Computed values

Task: estimate the PBEsol result for ordered Ga₀.₆Al₀.₄As₀.₄Sb₀.₆ (I-4m2).
Answer: bulk elastic modulus 58 GPa

Q: What does LDA give for Ca₂PdPt₅Al₄ (Cmmm)?
A: The cell volume per atom is 17 Å³ per atom.

Task: estimate the PBEsol result for Mn₂FeInN (P4/mmm) (remark: doubtful).
Answer: formation energy -0.2 eV per atom

Q: What does r2SCAN give for Ba₂Sc₂O₅ (C2/m) (at the lattice parameters of Sr₂Sc₂O₅)?
A: The mean nearest-neighbour distance is 2.092 Å and the average Ba-site bond length (7 nearest neighbors) is 2.681 Å.

Q: What does r²SCANh give for ZrSnS2Se2 (Cm)?
A: The calculated smallest valence-to-conduction band gap at the same k-point is 0.738 eV.

Q: What does r2SCAN give for Y₂Cu₃Al (R-3m)?
A: The near-Fermi-level density of states (DOS, window half-width ≈ 0.4 eV) is 0.549 states/eV per atom.

Q: What does PET-MAD-S 1.6 (machine-learned potential) give for Hf₄MoGe₃ (I4/mcm)?
A: The cell volume per atom is 18 Å³ per atom.

Task: estimate the r²SCAN+D3(BJ) result for C₄H₁₆Cl₆N₂Pt (Immm) (-2.4% strain applied along the [100] axis).
Answer: calculated smallest valence-to-conduction band gap at the same k-point 2.399 eV

Task: estimate the SevenNet-0 (machine-learned potential) result for Rb₂ScSbSe₄ (P2/m).
Answer: lowest optical-branch frequency at the BZ center (negative for an imaginary mode) -32.95 1/cm

Q: What does r²SCAN+rVV10 give for Pt₂NiCoAl₆ (P3m1)?
A: The cell volume per atom is 15 Å³ per atom.

Q: What does HSE06 give for Pb₆SSeTe₄ (Cm)?
A: The cell volume per atom is 33 Å³ per atom.

Task: estimate the PBEsol result for Pb₂FeBiO₆ (Fm-3m) (remark: doubtful).
Answer: formation energy -1.0 eV per atom

Q: What does r2SCAN give for ordered In₀.₇₅Al₀.₂₅P₀.₇₅Sb₀.₂₅ (Pm)?
A: The formation energy is -0.3 eV per atom.

Task: estimate the PET-MAD-S 1.6+D3(BJ) (machine-learned potential) result for W₂MoS₄Te₂ (Cm).
Answer: lowest optical-branch frequency at the BZ center (negative for an imaginary mode) 84.75 1/cm

Q: What does PBEsol give for Ta7Pd (Pm-3)?
A: The polycrystalline Poisson's ratio ν (Hill average) is 0.333, the longitudinal wave velocity of the polycrystalline aggregate is 4.459 km/s, the aggregate shear-wave velocity VS is 2.234 km/s and the elastic Debye temperature θD is 287.5 K.

Task: estimate the PET-MAD-S 1.6 (machine-learned potential) result for B6NP5 (Pmm2).
Answer: bulk elastic modulus 183 GPa